Simulation summary

Crystal & Symmetry & Case & Theory & Remark & Result \\
\hline
TaWMo2Se8 & P-6m2 & +3% biaxial strain in the (0001) plane, other dimensions held & DFT-LDA & - & N(E) within ~0.4 eV of E_F 0.210 states/eV per atom \\
ordered Ta1.5Nb0.5Mo & I4/mmm & ordered, space group I4/mmm, 67% unlike pairs & WC & doubtful: it includes the strain energy of another functional's geometry & formation energy from the elements -0.12 eV per atom \\
PbBe2ZnSe4 & Pm & - & GGA-PBEsol & - & calculated minimum direct band gap 1.186 eV \\
HfV2C2 & R-3m & under uniaxial strain of +3% in the [11-20] direction & PET-OMAD-S (machine-learned potential) & - & average volume per atom 11.5 Å3/atom \\
Sr2CdAl7 & P-4m2 & - & HSE & - & N(E) within ~0.2 eV of E_F 0.173 states/eV per atom \\
Cu2SiS2Te & Imm2 & - & PET-OMAD-S (machine-learned potential) & without LO-TO splitting & highest optical phonon frequency at Γ 502 1/cm \\
Sc2STe2 & R-3m & - & HSE & - & calculated minimum direct band gap 1.538 eV \\
ordered Na0.5Li0.5VSe1.5S0.5 & C2/m & under biaxial strain of +3% in the (001) plane & r2SCAN+D3(BJ) & - & effective mass of electrons 0.89 m_e \\
TiCo5Pt4 & P4/mmm & - & r²SCAN & - & optical reflectance for 589 nm light 61.24 %; index of refraction at 589 nm 2.708; imaginary refractive index (589 nm) 3.768; index of refraction at 193 nm 1.318; imaginary refractive index (193 nm) 1.962 \\
AlIn5P6 & P31m & - & r²SCAN & - & directional harmonic mean hole mass ⟨1/m_h*⟩⁻¹ 0.262 m_e \\
Hf4Ru3Zn & P4/mmm & constrained to the Hf4Fe3Zn lattice & SevenNet-l3i5 (machine-learned potential) & - & elastic stiffness constant C44 52.74 GPa; Poisson's ratio (Hill) 0.398; v_L (polycrystal) 4.505 km s⁻¹; polycrystalline shear wave velocity 1.851 km s⁻¹; Debye temperature derived from elastic moduli 246.7 K \\
Cr3Zn & Cmmm & - & GGA-PBEsol & without LO-TO splitting & highest optical phonon frequency at Γ 330 1/cm \\
Sr2BiSbO4BrCl & Pm & at a pressure of 4 GPa & GGA-PBEsol & - & calculated bandgap 3.26 eV \\
MnGaAl3 & Imma & (001) plane strained biaxially by +1.5%, remaining dimensions unchanged & optPBE-vdW & - & N(E) within ~0.2 eV of E_F 0.414 states/eV per atom; spin polarization near the Fermi level 0.93 %; maximum spin magnetic moment on a single atom 0.699 μB \\
Ra2SH2 & I4/mmm & - & TASK & - & effective mass of electrons 0.44 m_e \\
MgAlBr6 & Fm-3m & - & DFT-LDA & - & formation energy from the elements -1.16 eV per atom \\